Simulation summary

(021)-oriented Cu2SiTe3 surface in Cc, Cu-terminated, with Te, Cu, Te and Cu beneath and, on the other side, Te-terminated, with Cu, Te and Si beneath by r²SCAN+rVV10 => mean E_surf 0.58 J m-2, average tensile surface stress (τ11 + τ22)/2 -0.2 N/m
(011)-oriented Ir3Rh3V2 surface in Amm2, RhIr-terminated, with VIr beneath and, on the other side, RhIr-terminated, with VRh beneath by r2SCAN => mean E_surf 2.81 J m-2, average tensile surface stress (τ11 + τ22)/2 2.1 N/m
(10-10)-oriented ZnPdDy surface in P-62m, ZnPdDy-terminated, with Zn beneath and, on the other side, Zn-terminated, with Pd beneath by r2SCAN => mean E_surf 1.32 J m-2, average tensile surface stress (τ11 + τ22)/2 0.4 N/m
(10-10)-oriented Zn3Pd2Sc surface in P6/mmm, Pd-terminated, with 2 Zn beneath and, on the other side, ScZn-terminated, with Pd beneath by r2SCAN => mean E_surf 1.36 J m-2, average tensile surface stress (τ11 + τ22)/2 0.3 N/m
AgAsSeO6 in P312, (10-10) surface, ending in AgO2 over As and, on the other side, ending in Se over 2 O by r2SCAN => mean E_surf 0.77 J m-2, average tensile surface stress (τ11 + τ22)/2 0.8 N/m
(10-11)-oriented Ga2Ti5C3 surface in R-3m, Ti-terminated, with C, Ga, Ti and Ti beneath and, on the other side, Ga-terminated, with Ti, Ti, C, C and Ti beneath by r2SCAN => mean E_surf 2.29 J m-2, average tensile surface stress (τ11 + τ22)/2 1.7 N/m
CeN in Fm-3m, (111) surface, ending in N over Ce and, on the other side, ending in Ce over N by r2SCAN => mean E_surf 1.87 J m-2, average tensile surface stress (τ11 + τ22)/2 -2.1 N/m
(20-1)-oriented Sn3GaBa2 surface in Cm, Sn-terminated, with Ba and Ga beneath and, on the other side, Sn-terminated, with Ba and Sn beneath by r2SCAN => mean E_surf 0.45 J m-2, average tensile surface stress (τ11 + τ22)/2 0.9 N/m
(001)-oriented Mo2WNbB4 surface in Amm2, terminated by 2 B, with 2 Mo beneath and, on the other side, terminated by 2 B, with NbW beneath by r2SCAN => mean E_surf 2.83 J m-2, average tensile surface stress (τ11 + τ22)/2 3.6 N/m
(001)-oriented RuCoSr3O6 surface in C2/c, Sr-terminated, with O beneath and, on the other side, O-terminated, with SrCo, pattern: 1 of 2 that end so beneath by r²SCAN+U => mean E_surf 1.20 J m-2, energy of occupied surface states above the valence band maximum 0.20 eV, average tensile surface stress (τ11 + τ22)/2 -0.3 N/m
Y4RhPt3 in Pmm2, (001) surface, ending in Y over Pt and Rh and, on the other side, ending in Y over Pt and Pt by r2SCAN => mean E_surf 1.09 J m-2, average tensile surface stress (τ11 + τ22)/2 1.6 N/m
CdZn3Se4 in P-4m2, (001) surface, ending in half a plane of Zn over Se, Zn, Se and Zn and, on the other side, ending in half a plane of Zn over Se and Cd by r²SCAN+rVV10 => mean E_surf 0.67 J m-2, average tensile surface stress (τ11 + τ22)/2 -0.1 N/m
(101)-oriented CaSi3 surface in I4/mmm, Ca-terminated, with 2 Si beneath and, on the other side, terminated by 2 Si, with Ca beneath by r2SCAN => mean E_surf 0.81 J m-2, average tensile surface stress (τ11 + τ22)/2 0.8 N/m
(100)-oriented VO2 surface in Pca2_1, O-terminated, with O and V beneath by r²SCAN+U => mean E_surf 1.06 J m-2, energy of occupied surface states above the valence band maximum 0.20 eV, average tensile surface stress (τ11 + τ22)/2 -0.1 N/m
(101)-oriented Ir2NbTiLa surface in I-4m2, Ti-terminated, with Ir beneath and, on the other side, La-terminated, with Nb beneath by r2SCAN => mean E_surf 1.91 J m-2, average tensile surface stress (τ11 + τ22)/2 2.2 N/m
(111)-oriented Al16Rh7Ti6 surface in Fm-3m, terminated by 3 Ti, with 3 Al beneath and, on the other side, terminated by 3 Al, with Al beneath by r2SCAN => mean E_surf 1.79 J m-2, average tensile surface stress (τ11 + τ22)/2 1.1 N/m
(100)-oriented C1b SnPtMn surface, Pt-terminated, with MnSn beneath and, on the other side, MnSn-terminated, with Pt beneath by r2SCAN => mean E_surf 1.43 J m-2, average tensile surface stress (τ11 + τ22)/2 0.7 N/m
(001)-oriented Pt3Ni3Mn2 surface in Pmmm, MnPt-terminated, with 2 Ni beneath and, on the other side, NiPt-terminated, with MnPt beneath by r2SCAN => mean E_surf 2.16 J m-2, average tensile surface stress (τ11 + τ22)/2 2.1 N/m
(110)-oriented GaAg2Ca5 surface in I4/mcm, terminated by 2 Ca, with Ca2Ga2 beneath and, on the other side, Ag-terminated, with Ca4Ag2 beneath by r2SCAN => mean E_surf 0.73 J m-2, average tensile surface stress (τ11 + τ22)/2 0.3 N/m
(10-10)-oriented AgTmSi surface in P-62m, Ag-terminated, with Si beneath and, on the other side, AgTmSi-terminated, with Ag beneath by r2SCAN => mean E_surf 1.58 J m-2, average tensile surface stress (τ11 + τ22)/2 0.9 N/m
Mg2Ni3Rh in R-3m, (0001) surface, ending in half a plane of Mg over Rh and, on the other side, ending in half a plane of Mg over 3 Ni by r2SCAN => mean E_surf 1.83 J m-2, average tensile surface stress (τ11 + τ22)/2 1.4 N/m
Ta2C in Pnnm, (100) surface, ending in 2 Ta over C and, on the other side, ending in C over 2 Ta by r2SCAN => mean E_surf 3.81 J m-2, average tensile surface stress (τ11 + τ22)/2 2.0 N/m
(010)-oriented PdYGe surface in Imm2, terminated by half a layer of Y, with Pd beneath and, on the other side, terminated by half a layer of Y, with PdGe beneath by r2SCAN => mean E_surf 1.50 J m-2, average tensile surface stress (τ11 + τ22)/2 0.8 N/m
(001)-oriented SrBa2B18 surface in P4/mmm, B-terminated, with 4 B, B, Ba, B, 4 B, B and Sr beneath and, on the other side, Ba-terminated, with B, 4 B, B and Sr beneath by r2SCAN => mean E_surf 2.23 J m-2, average tensile surface stress (τ11 + τ22)/2 -0.6 N/m